Simulation summary

TaTi2SiC4 (P3m1), B substituting for C (next to 3 Si and 1 Ta), 1 in 16 | rev-vdW-DF2 | density of states N(E) averaged over approximately E_F ± 0.4 eV: 0.244 states/eV per atom
Y2NiGe6 (Pm, No. 6) | HISS | density of states N(E) averaged over approximately E_F ± 0.4 eV: 0.195 states/eV per atom
Fe13Ge3 (Pm-3m, No. 221), aluminum substituting for germanium (Al(Ge)), 1 in 6 | DFT-PBEsol | density of states N(E) averaged over approximately E_F ± 0.4 eV: 0.991 states/eV per atom | spin polarisation in the vicinity of the Fermi level: -2.47 % | net spin magnetization integrated over the cell: 49.65 μ_B | largest atomic spin magnetic moment: 2.458 μ_B
Sr2Mg4InGa3 (P-4m2), neutral In-on-Ga antisite (4-fold site), 30-atom cell | DFT-PBEsol | density of states N(E) averaged over approximately E_F ± 0.4 eV: 0.507 states/eV per atom
Zr3Nb2MoN6 (P-6m2), O substituting for N (site 2 of 3), 16.7% O | SOGGA | density of states N(E) averaged over approximately E_F ± 0.4 eV: 0.397 states/eV per atom
VRh3 (Pm-3m, No. 221), tungsten substituting for vanadium (W(V)), 1 in 8 | DFT-HSE06 | density of states N(E) averaged over approximately E_F ± 0.4 eV: 0.417 states/eV per atom
Y8ZnAl2 (P-1, No. 2), strontium substituting for yttrium (Sr(Y)) (next to 2 Al, 10 Y and 1 Zn), 1 in 24 | DFT-PBEsol | density of states N(E) averaged over approximately E_F ± 0.4 eV: 1.056 states/eV per atom
VB3 (C2/m, No. 12), neutral boron vacancy (Vac(B)) (7-fold site), 24-atom cell | DFT-r2SCAN | density of states N(E) averaged over approximately E_F ± 0.4 eV: 0.272 states/eV per atom
V6RhNi (Pm-3, No. 200) | WC | density of states N(E) averaged over approximately E_F ± 0.4 eV: 1.129 states/eV per atom
NbZn2Ga (P4/mmm, No. 123), neutral antisite gallium on the niobium sublattice (Ga(Nb)), 32-atom cell | DFT-PBEsol | density of states N(E) averaged over approximately E_F ± 0.4 eV: 0.246 states/eV per atom
HfVPd3Te10 (P1, No. 1), neutral tellurium vacancy (Vac(Te)) (site 9 of 10), 30-atom cell | DFT-PBEsol | density of states N(E) averaged over approximately E_F ± 0.4 eV: 0.519 states/eV per atom | spin polarisation in the vicinity of the Fermi level: 12.94 % | net spin magnetization integrated over the cell: 1.214 μ_B | largest atomic spin magnetic moment: 0.761 μ_B
Pd2In3 (P-3m1, No. 164), cobalt substituting for palladium (Co(Pd)), 1 in 12 | DFT-PBEsol | density of states N(E) averaged over approximately E_F ± 0.4 eV: 0.317 states/eV per atom
Ti3AlC (R-3m), Cd substituting for Ti, 1 in 21 | HSE03 | density of states N(E) averaged over approximately E_F ± 0.4 eV: 0.506 states/eV per atom
Zr8C4O (P-4m2), neutral C vacancy (site 3 of 3), 26-atom cell | optPBE-vdW | density of states N(E) averaged over approximately E_F ± 0.4 eV: 0.637 states/eV per atom
Nb3Se4 (P63/m, No. 176) | DFT-r2SCAN | density of states N(E) averaged over approximately E_F ± 0.4 eV: 0.409 states/eV per atom
V5Pt4Pd (P4/mmm) | HSE03 | density of states N(E) averaged over approximately E_F ± 0.4 eV: 0.521 states/eV per atom
MnCo4In (F-43m, No. 216), neutral indium vacancy (V(In)), 24-atom cell | vdW-DF-cx | density of states N(E) averaged over approximately E_F ± 0.4 eV: 1.196 states/eV per atom | spin polarisation in the vicinity of the Fermi level: -58.02 % | largest atomic spin magnetic moment: 3.453 μ_B
Hf5Ga2Sb (Fmmm, No. 69), tin substituting for antimony (Sn(Sb)), 1 in 4 | DFT-PBEsol | density of states N(E) averaged over approximately E_F ± 0.4 eV: 0.970 states/eV per atom
NaPt3O4 (Pm-3n, No. 223) | DFT-PBEsol | density of states N(E) averaged over approximately E_F ± 0.4 eV: 0.250 states/eV per atom
Ca2Pd3Si (R-3m, No. 166), neutral calcium vacancy (V(Ca)), 24-atom cell | DFT-HSE06 | density of states N(E) averaged over approximately E_F ± 0.4 eV: 0.239 states/eV per atom
L21 CrCo2In, silver substituting for indium (Ag(In)), 1 in 8 | DFT-HSE06 | density of states N(E) averaged over approximately E_F ± 0.4 eV: 0.407 states/eV per atom | spin polarisation in the vicinity of the Fermi level: 16.51 % | net spin magnetization integrated over the cell: 52.23 μ_B | largest atomic spin magnetic moment: 3.153 μ_B
Pd3Cu2Au3 (Amm2, No. 38) | DFT-HSE06 | density of states N(E) averaged over approximately E_F ± 0.4 eV: 0.267 states/eV per atom
ScZrS (P4/nmm, No. 129), neutral antisite scandium on the zirconium sublattice (Sc(Zr)), 24-atom cell | r2SCAN+SOC | density of states N(E) averaged over approximately E_F ± 0.4 eV: 0.704 states/eV per atom
TiRh3In2 (P4/mmm, No. 123) | r2SCAN+rVV10 | density of states N(E) averaged over approximately E_F ± 0.4 eV: 0.508 states/eV per atom